Computed values

a-InZnO (In:Zn = 1:1), O atom (bonded to 2 In and 2 Zn; 3.79 Å from the defect) at an O vacancy with one H 3.4 Å away (charge -1; as H on metal; the missing O was bonded to 3 In and 1 Zn; the metals nearest to the vacant site are Zn at 1.6 Å, In at 1.9 Å, In at 1.9 Å, In at 2.8 Å and In at 3.4 Å) by HSE06 on r2SCAN geometries (remark: such values missed their lab check; a learned potential made the glass; it may ionize in a larger cell; metals trap two of the electrons, and in HSE06 such forms are almost never as stable as charge +1) -> nuclear quadrupole coupling constant C_Q of ¹⁷O 4.93 MHz
amorphous In$_{2}$O$_{3}$, O atom (bonded to 3 In at 2.03 to 2.12 Å), defect-free, quenched sample 6 by HSE06 on r2SCAN geometries (remark: such values missed their lab check; a learned potential made the glass) -> nuclear quadrupole coupling constant C_Q of ¹⁷O 5.89 MHz
a-InGaO (In:Ga = 3:1), O atom (bonded to 3 In and 1 Ga at 2.04 to 2.21 Å), defect-free, quenched sample 6 by DFT (r2SCAN) (remark: such values missed their lab check; a learned potential made the glass) -> nuclear quadrupole coupling constant C_Q of ¹⁷O 1.83 MHz, asymmetry parameter η of the electric field gradient tensor 0.78
non-crystalline In–Ga–Zn oxide with [In]:[Ga]:[Zn] = 1:4:1, O atom (bonded to 3 Ga at 1.84 to 1.93 Å), defect-free, quenched sample 8 by HSE06 on r2SCAN geometries (remark: such values missed their lab check; a learned potential made the glass) -> nuclear quadrupole coupling constant C_Q of ¹⁷O 5.97 MHz
amorphous In-Zn oxide (In:Zn = 1:3), O atom (bonded to 4 Zn at 1.91 to 1.99 Å), defect-free, quenched sample 7 by HSE06 on r2SCAN geometries (remark: such values missed their lab check; a learned potential made the glass) -> nuclear quadrupole coupling constant C_Q of ¹⁷O 3.10 MHz
non-crystalline In–Ga–Zn oxide with [In]:[Ga]:[Zn] = 5:1:6, O atom (bonded to 1 In, 1 Ga and 1 Zn at 1.85 to 2.12 Å), defect-free, quenched sample 5 by HSE06 on r2SCAN geometries (remark: such values missed their lab check; a learned potential made the glass; the sign means little, as η is near 1) -> nuclear quadrupole coupling constant C_Q of ¹⁷O 4.87 MHz
a-GaZnO (Ga:Zn = 1:1), O atom (bonded to 3 Ga at 1.85 to 1.89 Å), defect-free, quenched sample 6 by DFT (r2SCAN) (remark: such values missed their lab check; a learned potential made the glass) -> nuclear quadrupole coupling constant C_Q of ¹⁷O 6.35 MHz, asymmetry parameter η of the electric field gradient tensor 0.28
amorphous In-Ga oxide (In:Ga = 1:5), O atom (bonded to 3 Ga at 1.85 to 1.87 Å) (the higher in coupling of 2 such), defect-free, quenched sample 3 by HSE06 on r2SCAN geometries (remark: such values missed their lab check; a learned potential made the glass) -> nuclear quadrupole coupling constant C_Q of ¹⁷O 7.18 MHz
a-GaZnO (Ga:Zn = 1:5), O atom (bonded to 1 Ga and 3 Zn; 2.82 Å from the defect) at interstitial H (charge -1; as H on metal; nearest metals Zn at 1.6 Å, Zn at 1.7 Å, Zn at 2.5 Å, Zn at 3.0 Å and Ga at 3.0 Å) by LAK on r2SCAN geometries (remark: such values missed their lab check; a learned potential made the glass; usually not the lowest form at this charge; includes a lasting rearrangement of the glass) -> nuclear quadrupole coupling constant C_Q of ¹⁷O 2.65 MHz
non-crystalline In–Ga–Zn oxide with [In]:[Ga]:[Zn] = 3:2:1, O atom (bonded to 2 In and 1 Zn; to 2 In, 1 Ga and 1 Zn without the defect; 2.78 Å from the defect) at interstitial H (charge -1; as H on metal; nearest metals Ga at 1.7 Å, Zn at 1.7 Å, Ga at 2.4 Å, In at 2.9 Å and In at 2.9 Å) by LAK on r2SCAN geometries (remark: such values missed their lab check; a learned potential made the glass; usually not the lowest form at this charge) -> nuclear quadrupole coupling constant C_Q of ¹⁷O 3.54 MHz
non-crystalline In–Ga–Zn oxide with [In]:[Ga]:[Zn] = 3:1:1, O atom (neighbours Ga at 1.86 Å (which has 4 O), In at 2.03 Å (4 O), Zn at 2.07 Å (4 O); 2.88 Å from the defect) at an O vacancy (charge +2; the missing O was bonded to 4 In; nearest metals In at 2.2 Å, In at 2.5 Å, In at 2.6 Å, In at 2.7 Å and In at 3.1 Å) by HSE06 on r2SCAN geometries (remark: such values missed their lab check; a learned potential made the glass) -> nuclear quadrupole coupling constant C_Q of ¹⁷O 4.45 MHz, asymmetry parameter η of the electric field gradient tensor 0.83
a-InZnO (In:Zn = 2:1), O atom (bonded to 3 In and 1 Zn; 2.77 Å from the defect) at an O vacancy (charge +2; the missing O was bonded to 4 In; nearest metals In at 2.4 Å, In at 2.5 Å, In at 2.5 Å, In at 2.7 Å and Zn at 3.5 Å) by DFT (r2SCAN) (remark: such values missed their lab check; a learned potential made the glass) -> nuclear quadrupole coupling constant C_Q of ¹⁷O -3.19 MHz, asymmetry parameter η of the electric field gradient tensor 0.80